crystal & space group & case & functional & work function Φ [eV] \\
\hline
hexagonal Cr₃Ti₂Si(101̄2) slab & P6₃/mmc, no. 194 & non-spin-polarized & r²SCAN & 3.92 \\
tetragonal V₅SiC₂(114) slab & I4/mcm, no. 140 & - & r²SCAN & 4.24 \\
Ti2TcIr & Fm-3m & (210) surface & r²SCAN+rVV10 & 4.14 \\
Y2Zn3 & Cmcm & (131) surface & r²SCAN & 3.53 \\
hexagonal In₂Eu(202̄3) slab & P6₃/mmc, no. 194 & - & r²SCAN & 3.50 \\
tetragonal Pr₃Si₂(201) slab & P4/mbm, no. 127 & - & r²SCAN & 3.18 \\
tetragonal Os₄Ta₃Mg(114) slab & I4/mmm, no. 139 & - & r²SCAN & 4.75 \\
Ba2Pd5Sn3 & Ibam & (121) surface & r²SCAN & 2.74 \\
hexagonal In₃AuPd₅(101̄1) slab & P6₃/mcm, no. 193 & - & r²SCAN & 4.44 \\
triclinic AlAu₄Cu₅(201) slab & P1̄, no. 2 & - & r²SCAN & 4.93 \\
tetragonal Rh₃Cr₂(107) slab & I4/mmm, no. 139 & - & r²SCAN+rVV10 & 4.52 \\
orthorhombic Sn₃InY₂(130) slab & Cmmm, no. 65 & - & r²SCAN & 4.20 \\
orthorhombic Pt₂MgSc₃(010) slab & Pmc2₁, no. 26 & - & r²SCAN & 3.54 \\
BaAl4 & I4/mmm & (101) surface & r²SCAN & 2.42 \\
cubic In₃Ca(111) slab & Pm3̄m, no. 221 & - & r²SCAN+rVV10 & 3.72 \\
Sr2Zn2Al & Immm & (112) surface & r²SCAN & 2.87 \\